First-principles data

compound, space group, system, method, remark, result
BaCr5S8, C2/m, -, r2SCAN meta-GGA, has imaginary modes; without LO-TO splitting, top zone-centre optical mode 375 cm^-1
Al8Fe4La, I4/mmm, -, DFT (PBEsol), -, a-axis resistivity at 300 K 44 μΩ cm; b-axis resistivity at 300 K 56 μΩ cm; electrical resistivity along the c axis at 300 K 77 μΩ cm
ordered ZnSe0.5S0.5, P-4m2, -, r2SCAN meta-GGA, -, electron-phonon contribution to the band gap temperature coefficient at 300 K (fixed lattice) -0.38 meV/K; zero-point vibrational correction to the bandgap without lattice expansion -78 meV; explicit electron-phonon contribution to the E_g shift at 300 K (zero-point plus thermal) -156 meV
LaO3, Cmcm, -, r2SCAN meta-GGA, -, formation enthalpy -2.30 eV atom⁻¹
double perovskite Ba2CaO6Te, -, free holes, r2SCAN with spin–orbit coupling, -, maximum PF/τ at 300 K 33 ×10¹⁰ W/(m K² s); maximum PF/τ at 600 K 54 ×10¹⁰ W/(m K² s); maximum PF/τ at 900 K 61 ×10¹⁰ W/(m K² s)
Sm3MnAlS7, P63, -, r2SCAN meta-GGA, -, first-neighbor distance r(Al–S) 2.23 Å; first-neighbor distance r(Mn–S) 2.52 Å; first-neighbor distance r(Sm–S) 2.80 Å
(NH4)2SrFe(CN)6·2H2O, C2/c, -, r2SCAN+rVV10, -, vib. free energy (50 K) 187 meV per atom; vib. free energy (100 K) 185 meV per atom; vib. free energy (200 K) 177 meV per atom; vib. free energy (298 K) 163 meV per atom; vib. free energy (600 K) 95 meV per atom; vib. free energy (1000 K) -36 meV per atom
PdPt2Sn4, R-3m, -, r2SCAN meta-GGA, -, λ 0.40; partial λ of the lowest three phonon branches relative to λ_tot 36 %; SC transition temperature (Tc) 0.18 K; anisotropic superconducting transition temperature 0.20 K; Tc (McMillan) 0.21 K; superconducting transition temperature from the Allen–Dynes formula 0.22 K
Ba2HfS2Te2, I4/mmm, -, r2SCAN+rVV10, -, high-frequency edge of the phonon DOS 431 cm^-1; highest Γ-point LO phonon wavenumber 377 cm^-1; average phonon wavenumber 128 cm^-1; Debye temperature Θ_D based on the mean phonon frequency ⟨ω⟩ 245 K; largest gap in the vibrational density of states (VDOS) 96 cm^-1; zero-point energy 23.7 meV per atom
B6Mg4O13, I-43m, -, r2SCAN meta-GGA, -, "highest thickness-shear piezoelectric coupling K² 0.3 %; highest transverse thin-film piezoelectric coefficient e_31,f 0.14 C/m²; maximum energy harvesting figure of merit 0.32 GPa"
CLa2N2O4Si, P-1, -, r2SCAN meta-GGA, -, cell volume per atom 14.1 Å^3/atom
CdP4 (cadmium tetraphosphide), P21/c, CB electrons, HSE06 with spin–orbit coupling, -, S at carrier concentration 1e+18 cm⁻³ and T = 900 K -615 uV/K; S at carrier concentration 1e+19 cm⁻³ and T = 900 K -446 uV/K; S at carrier concentration 1e+20 cm⁻³ and T = 900 K -255 uV/K; S at carrier concentration 1e+21 cm⁻³ and T = 900 K -104 uV/K
LiTiSi2O6, C2/c, -, r2SCAN+U, -, first-neighbor distance r(Si–O) 1.60 Å; first-neighbor distance r(Ti–O) 1.97 Å; first-neighbor distance r(Li–O) 2.02 Å
BaF5ISn2, Pmma, free holes, HSE06 with spin–orbit coupling, -, maximum PF/τ at 300 K 5.5 ×10¹⁰ W/(m K² s); maximum PF/τ at 600 K 9.2 ×10¹⁰ W/(m K² s); maximum PF/τ at 900 K 12 ×10¹⁰ W/(m K² s)
D022 tantalum trialuminide, -, CB electrons, r2SCAN with spin–orbit coupling, "The undoped crystal's own electrons and holes change the coefficient by 10 μV/K or more up to 10²¹ per cm³ at 300 K, up to 10²¹ at 600 K and up to 10²¹ at 900 K, and the second set's often at heavier doping and lower temperature too. Those values hang on the overlap, and on giving electrons and holes the same relaxation time. HSE06 gives these bands no gap", S at carrier concentration 1e+18 cm⁻³ and T = 600 K -7 uV/K; S at carrier concentration 1e+19 cm⁻³ and T = 600 K -7 uV/K; S at carrier concentration 1e+20 cm⁻³ and T = 600 K -12 uV/K; S at carrier concentration 1e+21 cm⁻³ and T = 600 K -34 uV/K
HfLa2O5, C2/c, -, r2SCAN meta-GGA, -, average on-site harmonic force constant for lanthanum 199 N/m; average on-site harmonic force constant for hafnium 336 N/m; average on-site harmonic force constant for oxygen 159 N/m